Calculated properties

* monoclinic ScTi₄N₄ in C2/m: GGA-PBEsol formation energy -1.82 eV atom⁻¹